Simulation summary

1. Hf3Zr in Pm-3m, cubic: HSE lowest optical phonon frequency at Γ (imaginary shown as negative) 96.59 1/cm
2. SnC2N2Se2 in P-1, triclinic: r²SCAN+rVV10 average volume per atom 21.1 Å³ per atom
3. CaMg2Ag2 in I4/mmm, tetragonal: DFT-LDA average volume per atom 21.7 Å³ per atom
4. ZnReO3 in R-3: r²SCAN lowest optical phonon frequency at Γ (imaginary shown as negative) 161.3 1/cm
5. BaSr5Zr6O18 in P-6m2, hexagonal: HSE average volume per atom 14.8 Å³ per atom
6. ZnMn2SnO6 in R3, rhombohedral: GGA-PBEsol (remark: doubtful: the gap is so narrow that the bands may be inverted) hole effective mass (harmonic mean over directions) 0.594 m_e
7. In5P2As2Sb in R3m, rhombohedral: PET-MAD-S 1.6 (machine-learned potential) (remark: without LO-TO splitting) highest Γ-point phonon frequency 322 1/cm
8. MgO, uniaxial strain ∥ [001]: +2%: DFT-LDA ΔE vs. the undeformed cell 2.901 meV/atom, applied uniaxial stress (σ > 0 for tension) 4.984 GPa
9. KLiGa2S4 in I-4, tetragonal: GGA-PBEsol average volume per atom 22.4 Å³ per atom
10. tungstenite (WS2) in P6_3/mmc, hexagonal, strained +4.5% in shear between [0001] and [1-100]: HSE06+D3 lowest optical phonon frequency at Γ (imaginary shown as negative) 15.63 1/cm
11. Ag4Cl3Br in I-42m, +1.5% uniaxial strain along [001], other dimensions held: MACE-MPA-0 (machine-learned potential) ΔE vs. the undeformed cell 0.657 meV/atom, applied uniaxial stress (σ > 0 for tension) 0.483 GPa
12. GaAl5Sb6 in P-4m2, tetragonal: SCAN+rVV10 average volume per atom 29.1 Å³ per atom
13. BeAl2Te2Se2 in P1: r²SCAN+rVV10 hole effective mass (harmonic mean over directions) 0.416 m_e, mixing energy relative to BeAl2Te4 and BeAl2Se4 in the I-4 structure 18.89 meV/atom
14. kesterite Ag2ZnSnTe4: r²SCAN lattice parameter along the a axis 6.429 angstrom, c lattice constant 12.46 angstrom, volumetric mass density 5.869 g/cm3, mean nearest-neighbor separation 2.704 angstrom
15. Li4CuNBrCl in Imm2, +1% biaxial strain in the (010) plane, other dimensions held: r²SCAN lowest optical phonon frequency at Γ (imaginary shown as negative) 85.61 1/cm, mean clamped-ion dielectric constant 3.989, direction-averaged n(0) 1.997
16. HfSe2Cl2 in P-1, triclinic: r²SCAN+D3(BJ) average volume per atom 25.2 Å³ per atom
17. MgInAlO4 in R3m, rhombohedral: AM05 calculated smallest direct gap 2.877 eV
18. SrCaIn4O8 in F-43m, cubic: MACE-MPA-0 (machine-learned potential) (remark: without LO-TO splitting) highest Γ-point phonon frequency 573 1/cm
19. RbNa4AuP2 in R-3m, rhombohedral: GGA-PBEsol (remark: doubtful) static dielectric constant ε_0 14.6
20. CaS2 in I4/mcm, tetragonal: DFT-LDA bulk modulus B 68 GPa
21. HfNbN2 in P-6m2, hexagonal, superlattice with 3/3 periodicity: r²SCAN average volume per atom 11.1 Å³ per atom
22. Ca2VO3 in Immm, orthorhombic, uniaxial strain ∥ [010]: +1.6%: r²SCAN net magnetic moment μ 0.00 μB per atom
23. Sc4AuZn3 in P4/mmm, tetragonal: PET-MAD-S 1.6 (machine-learned potential) Hill-averaged shear modulus G_H 40.54 GPa, VRH-averaged elastic modulus E 104.4 GPa, elastic stiffness constant C11 146.8 GPa, elastic stiffness constant C12 34.76 GPa, elastic stiffness constant C13 64.85 GPa, elastic stiffness constant C33 116.6 GPa
24. famatinite InGa3As4, pressure: 1.5 GPa: GGA-PBEsol (remark: without LO-TO splitting) highest Γ-point phonon frequency 272 1/cm